Q: What does ωB97M-V/SMD//B3LYP-D4 with no outer waters give for [Cu(C6H4O2)(H2O)2]⁰(aq) (distorted tetrahedral, doublet, ligand bound by 2 phenolic O; ligand, in any protonation state: catecholate) (remark: a ligand is largely a radical, so the oxidation state is only formal)?
A: The q_IAO(Cu) is 0.77 e, the intrinsic atomic orbital charge on the catecholate ligand is -0.88 e, the mean net charge per inner-sphere water molecule in the intrinsic atomic orbital basis is 0.06 e, the charge of the most positive hydrogen atom in the intrinsic atomic orbital basis is 0.430 e and the integrated spin density on Cu is 0.03.

Q: What does ωB97M-V/SMD//B3LYP-D4 with no outer waters give for aqueous [Cu(C3H10N2)(H2O)3]²⁺ (square pyramidal, doublet, ligand bound by 2 amine N; ligand, in any protonation state: 1,3-diaminopropane) (remark: a structure keeps a stray imaginary mode)?
A: The q_IAO(Cu) is 1.37 e, the intrinsic atomic orbital charge on the 1,3-diaminopropane ligand is 0.4 e, the mean net charge per inner-sphere water molecule in the intrinsic atomic orbital basis is 0.08 e, the charge of the most positive hydrogen atom in the intrinsic atomic orbital basis is 0.440 e and the integrated spin density on Cu is 0.69.

Task: estimate the ωB97M-V/SMD//B3LYP-D4 with no outer waters result for [Cu(C5H5N)(H2O)2]⁺ in aqueous solution (distorted T-shaped, singlet, ligand bound by 1 ring N; ligand, in any protonation state: pyridine).
Answer: q_IAO(Cu) 0.74 e, intrinsic atomic orbital charge on the pyridine ligand 0.13 e, mean net charge per inner-sphere water molecule in the intrinsic atomic orbital basis 0.07 e and charge of the most positive hydrogen atom in the intrinsic atomic orbital basis 0.441 e

Q: What does ωB97M-V/SMD//B3LYP-D4 with no outer waters give for Cu(C2H4NO2)(OH)⁻ (aq) (linear, singlet, ligand bound by 1 amine N; ligand, in any protonation state: glycinate)?
A: The q_IAO(Cu) is 0.66 e, the intrinsic atomic orbital charge on the glycinate ligand is -0.84 e, the intrinsic atomic orbital (IAO) charge of the hydroxo ligand is -0.82 e and the charge of the most positive hydrogen atom in the intrinsic atomic orbital basis is 0.366 e.

Task: estimate the ωB97M-V/SMD//B3LYP-D4 with no outer waters result for [Cu(NH3)4(H2O)2]²⁺ in aqueous solution (spin-1/2 octahedral complex).
Answer: q_IAO(Cu) 1.34 e, IAO fragment charge averaged over the NH3 ligands 0.15 e, mean net charge per inner-sphere water molecule in the intrinsic atomic orbital basis 0.03 e, charge of the most positive hydrogen atom in the intrinsic atomic orbital basis 0.417 e and integrated spin density on Cu 0.69

Task: estimate the ωB97M-V/SMD//B3LYP-D4 with no outer waters result for the [Cu(C6H5O7)(H2O)]²⁻ dianion in the aqueous phase (roughly tetrahedral, singlet, ligand bound by 1 alcohol OH and 2 carboxyl O, protonated at coordinated alcohol O; ligand, in any protonation state: citrate).
Answer: q_IAO(Cu) 0.73 e, intrinsic atomic orbital charge on the citrate ligand -2.82 e, sum of IAO atomic charges over the coordinated water molecule 0.09 e and charge of the most positive hydrogen atom in the intrinsic atomic orbital basis 0.436 e

Task: estimate the ωB97M-V/SMD//B3LYP-D4 with no outer waters result for [Cu(CH3O3S)(H2O)5]⁺ in aqueous solution (octahedral, doublet, ligand bound by 1 sulfuryl O; ligand, in any protonation state: methanesulfonate).
Answer: q_IAO(Cu) 1.46 e, intrinsic atomic orbital charge on the methanesulfonate ligand -0.76 e, mean net charge per inner-sphere water molecule in the intrinsic atomic orbital basis 0.06 e, charge of the most positive hydrogen atom in the intrinsic atomic orbital basis 0.441 e and integrated spin density on Cu 0.80

Task: estimate the ωB97M-V/SMD//B3LYP-D4 with no outer waters result for [Cu(CN)(H2O)4]⁺ in aqueous solution (square pyramidal, doublet, ligand bound by 1 C; ligand, in any protonation state: cyanide).
Answer: q_IAO(Cu) 1.38 e, q_IAO(CN ligand) -0.73 e, mean net charge per inner-sphere water molecule in the intrinsic atomic orbital basis 0.09 e, charge of the most positive hydrogen atom in the intrinsic atomic orbital basis 0.442 e and integrated spin density on Cu 0.74

Task: estimate the ωB97M-V/SMD//B3LYP-D4 with no outer waters result for [Cu(C2H2N3)(H2O)]⁰(aq) (linear, singlet, ligand bound by 1 ring N; ligand, in any protonation state: 1,2,3-triazole).
Answer: q_IAO(Cu) 0.71 e, intrinsic atomic orbital charge on the 1,2,3-triazole ligand -0.81 e, sum of IAO atomic charges over the coordinated water molecule 0.11 e and charge of the most positive hydrogen atom in the intrinsic atomic orbital basis 0.447 e

Q: What does ωB97M-V/SMD//B3LYP-D4 with no outer waters give for Cu(C3H2O4)(OH)(H2O)2⁻ (aq) (square pyramidal, doublet, ligand bound by 2 carboxyl O; ligand, in any protonation state: malonate)?
A: The q_IAO(Cu) is 1.40 e, the intrinsic atomic orbital charge on the malonate ligand is -1.72 e, the mean net charge per inner-sphere water molecule in the intrinsic atomic orbital basis is 0.05 e, the intrinsic atomic orbital (IAO) charge of the hydroxo ligand is -0.79 e, the charge of the most positive hydrogen atom in the intrinsic atomic orbital basis is 0.432 e and the integrated spin density on Cu is 0.73.

Q: What does ωB97M-V/SMD//B3LYP-D4 with no outer waters give for aqueous [Cu(C3H5NO2S)(H2O)3] (square pyramidal, doublet, ligand bound by 1 amine N and 1 thiol S; ligand, in any protonation state: L-cysteinate)?
A: The q_IAO(Cu) is 1.22 e, the intrinsic atomic orbital charge on the L-cysteinate ligand is -1.33 e, the mean net charge per inner-sphere water molecule in the intrinsic atomic orbital basis is 0.04 e, the charge of the most positive hydrogen atom in the intrinsic atomic orbital basis is 0.435 e and the integrated spin density on Cu is 0.60.

Q: What does ωB97M-V/SMD//B3LYP-D4 with no outer waters give for aqueous [Cu(H3SiO4)(H2O)5]⁺ (octahedral, doublet, ligand bound by 1 O, protonated at O ×3; ligand, in any protonation state: silicate)?
A: The q_IAO(Cu) is 1.45 e, the q_IAO(H3SiO4 ligand) is -0.71 e, the mean net charge per inner-sphere water molecule in the intrinsic atomic orbital basis is 0.05 e, the charge of the most positive hydrogen atom in the intrinsic atomic orbital basis is 0.439 e and the integrated spin density on Cu is 0.79.

Task: estimate the ωB97M-V/SMD//B3LYP-D4 with no outer waters result for aqueous [Cu(C3H4N2)2]⁺ (linear, singlet, ligand bound by 2 ring N, protonated at ring N ×2; ligand, in any protonation state: pyrazole).
Answer: q_IAO(Cu) 0.69 e, mean intrinsic atomic orbital charge per pyrazole ligand 0.15 e and charge of the most positive hydrogen atom in the intrinsic atomic orbital basis 0.379 e

Q: What does ωB97M-V/SMD//B3LYP-D4 with no outer waters give for [Cu(C5H8NO2)(H2O)]⁰(aq) (distorted T-shaped, singlet, ligand bound by 1 amine N and 1 carboxyl O; ligand, in any protonation state: L-prolinate)?
A: The q_IAO(Cu) is 0.72 e, the intrinsic atomic orbital charge on the L-prolinate ligand is -0.82 e, the sum of IAO atomic charges over the coordinated water molecule is 0.10 e and the charge of the most positive hydrogen atom in the intrinsic atomic orbital basis is 0.441 e.

Task: estimate the ωB97M-V/SMD//B3LYP-D4 with no outer waters result for [Cu(C7H6N2)(OH)(H2O)4]⁺ in aqueous solution (octahedral, doublet, ligand bound by 1 ring N, protonated at ring N; ligand, in any protonation state: benzimidazole).
Answer: q_IAO(Cu) 1.40 e, intrinsic atomic orbital charge on the benzimidazole ligand 0.15 e, intrinsic atomic orbital (IAO) charge of the hydroxo ligand -0.76 e, mean net charge per inner-sphere water molecule in the intrinsic atomic orbital basis 0.05 e, charge of the most positive hydrogen atom in the intrinsic atomic orbital basis 0.424 e and integrated spin density on Cu 0.76

Q: What does ωB97M-V/SMD//B3LYP-D4 with no outer waters give for [Cu(C2H3N3)(H2O)2]⁺ in aqueous solution (T-shaped, singlet, ligand bound by 1 ring N, protonated at ring N; ligand, in any protonation state: 1,2,3-triazole)?
A: The q_IAO(Cu) is 0.73 e, the intrinsic atomic orbital charge on the 1,2,3-triazole ligand is 0.15 e, the mean net charge per inner-sphere water molecule in the intrinsic atomic orbital basis is 0.06 e and the charge of the most positive hydrogen atom in the intrinsic atomic orbital basis is 0.443 e.

Q: What does ωB97M-V/SMD//B3LYP-D4 with no outer waters give for aqueous [Cu(OH)(H2O)] (linear, singlet)?
A: The q_IAO(Cu) is 0.70 e, the sum of IAO atomic charges over the coordinated water molecule is 0.11 e, the intrinsic atomic orbital (IAO) charge of the hydroxo ligand is -0.81 e and the charge of the most positive hydrogen atom in the intrinsic atomic orbital basis is 0.446 e.

Q: What does ωB97M-V/SMD//B3LYP-D4 with no outer waters give for [Cu(NH3)2]⁺ in aqueous solution (geometry: linear, multiplicity: 1)?
A: The q_IAO(Cu) is 0.69 e, the IAO fragment charge averaged over the NH3 ligands is 0.16 e and the charge of the most positive hydrogen atom in the intrinsic atomic orbital basis is 0.345 e.

Task: estimate the ωB97M-V/SMD//B3LYP-D4 with no outer waters result for [Cu(C2O4)(H2O)4]⁰(aq) (octahedral, doublet, ligand bound by 2 carboxyl O; ligand, in any protonation state: oxalate).
Answer: q_IAO(Cu) 1.42 e, intrinsic atomic orbital charge on the oxalate ligand -1.68 e, mean net charge per inner-sphere water molecule in the intrinsic atomic orbital basis 0.06 e, charge of the most positive hydrogen atom in the intrinsic atomic orbital basis 0.439 e and integrated spin density on Cu 0.76